DFT results

[DFT-HSE06] alpha-quartz silicon dioxide, (As_Si–S_O) defect complex, in its lowest form at each charge (remark: the supercell may bias an open shell's anisotropy; not checked against measurements): lowest principal value of the elastic dipole (positive if it expands the crystal) (charge 0) = 4.7 eV, middle principal value of the elastic dipole (positive if it expands the crystal) (charge 0) = 6.0 eV, highest principal value of the elastic dipole (positive if it expands the crystal) (charge 0) = 8.9 eV
[DD-r²SCAN] m-hafnium dioxide, (S_O–Sr_Hf) defect complex, in its lowest form at each charge (remark: not checked against measurements): lowest principal value of the elastic dipole (positive if it expands the crystal) (charge +2, Fermi level at the valence band top) = 16.9 eV, middle principal value of the elastic dipole (positive if it expands the crystal) (charge +2, Fermi level at the valence band top) = 26.9 eV, highest principal value of the elastic dipole (positive if it expands the crystal) (charge +2, Fermi level at the valence band top) = 31.7 eV
[DFT-HSE06] 4H-carborundum [P6_3mc, no. 186], (C_Si–V_Si) defect complex, in its lowest form at each charge (remark: the spin is unsure; not checked against measurements): lowest principal value of the elastic dipole (positive if it expands the crystal) (charge 0) = -15.0 eV, middle principal value of the elastic dipole (positive if it expands the crystal) (charge 0) = -8.5 eV, highest principal value of the elastic dipole (positive if it expands the crystal) (charge 0) = -5.7 eV
[DFT-HSE06] A-lanthanum(III) oxide, (Al_La–Si_La) defect complex, in its lowest form at each charge (remark: depends on the cell's size; not checked against measurements): lowest principal value of the elastic dipole (positive if it expands the crystal) (charge -1, Fermi level at the valence band top) = -6.6 eV, middle principal value of the elastic dipole (positive if it expands the crystal) (charge -1, Fermi level at the valence band top) = 2.4 eV, highest principal value of the elastic dipole (positive if it expands the crystal) (charge -1, Fermi level at the valence band top) = 9.0 eV
[DD-r²SCAN] baddeleyite (zirconium oxide), (Ga_Zr–N_O) defect complex, in its lowest form at each charge (remark: the supercell may bias an open shell's anisotropy; not checked against measurements): lowest principal value of the elastic dipole (positive if it expands the crystal) (charge +3, Fermi level at the valence band top) = 0.5 eV, middle principal value of the elastic dipole (positive if it expands the crystal) (charge +3, Fermi level at the valence band top) = 8.1 eV, highest principal value of the elastic dipole (positive if it expands the crystal) (charge +3, Fermi level at the valence band top) = 11.3 eV
[DD-r²SCAN] sphalerite (zinc(II) sulfide), (Al_Zn–V_S) defect complex, in its lowest form at each charge (remark: the pair may not be bound; not checked against measurements): lowest principal value of the elastic dipole (positive if it expands the crystal) (charge +3, Fermi level at the valence band top) = 13.8 eV, middle principal value of the elastic dipole (positive if it expands the crystal) (charge +3, Fermi level at the valence band top) = 13.8 eV, highest principal value of the elastic dipole (positive if it expands the crystal) (charge +3, Fermi level at the valence band top) = 15.6 eV
[DD-r²SCAN] wurtzite gallium(III) nitride, (Mn_Ga–V_N) defect complex, in its lowest form at each charge (remark: not checked against measurements): lowest principal value of the elastic dipole (positive if it expands the crystal) (charge 0) = -0.5 eV, middle principal value of the elastic dipole (positive if it expands the crystal) (charge 0) = -0.4 eV, highest principal value of the elastic dipole (positive if it expands the crystal) (charge 0) = 0.0 eV
[DD-r²SCAN] hafnon (hafnium orthosilicate), (P_Si–P_Si) defect complex, in its lowest form at each charge (remark: the pair may not be bound; not checked against measurements): lowest principal value of the elastic dipole (positive if it expands the crystal) (charge -2, Fermi level at the valence band top) = 4.2 eV, middle principal value of the elastic dipole (positive if it expands the crystal) (charge -2, Fermi level at the valence band top) = 16.7 eV, highest principal value of the elastic dipole (positive if it expands the crystal) (charge -2, Fermi level at the valence band top) = 18.1 eV
[DFT-HSE06] zinc blende indium(III) phosphide [F-43m, no. 216], (Sn_In–V_In) defect complex, in its lowest form at each charge: lowest principal value of the elastic dipole (positive if it expands the crystal) (charge -1, Fermi level at the valence band top) = -9.0 eV, middle principal value of the elastic dipole (positive if it expands the crystal) (charge -1, Fermi level at the valence band top) = -6.0 eV, highest principal value of the elastic dipole (positive if it expands the crystal) (charge -1, Fermi level at the valence band top) = -5.2 eV
[DD-r²SCAN] B4 zinc(II) oxide, Re_Zn, in its lowest form at each charge (remark: not checked against measurements): lowest principal value of the elastic dipole (positive if it expands the crystal) (charge +3, Fermi level at the valence band top) = 12.0 eV, middle principal value of the elastic dipole (positive if it expands the crystal) (charge +3, Fermi level at the valence band top) = 19.7 eV, highest principal value of the elastic dipole (positive if it expands the crystal) (charge +3, Fermi level at the valence band top) = 19.7 eV
[DFT-PBEsol] 3C-gallium(III) phosphide, Br_i, in the lowest form on its migration path (remark: not checked against measurements): lowest principal value of the elastic dipole (positive if it expands the crystal) (charge +1, Fermi level at the valence band top) = 8.0 eV, middle principal value of the elastic dipole (positive if it expands the crystal) (charge +1, Fermi level at the valence band top) = 8.3 eV, highest principal value of the elastic dipole (positive if it expands the crystal) (charge +1, Fermi level at the valence band top) = 26.8 eV
[DFT-r2SCAN] hafnium zirconate (HfZrO4) [Pc, no. 7], (La_Hf–Y_Zr) defect complex, an ordered alloy, in its lowest form at each charge (remark: not checked against measurements): lowest principal value of the elastic dipole (positive if it expands the crystal) (charge 0) = 23.0 eV, middle principal value of the elastic dipole (positive if it expands the crystal) (charge 0) = 27.3 eV, highest principal value of the elastic dipole (positive if it expands the crystal) (charge 0) = 33.9 eV